DFT results

missing O atom near the interface of noncrystalline Al2O3 with the β-Ga2O3(-201) surface, 0.8 Å into the β-Ga2O3 from interface 2, at a site bonded to 3 Ga by HSE06 (remark: one site in one model; shallow levels aren't counted; includes a wider rearrangement of the stack) → stable charge with the Fermi level at the VBM of β-Ga2O3 2 e, stable charge with the Fermi level at the CBM of β-Ga2O3 0.00 e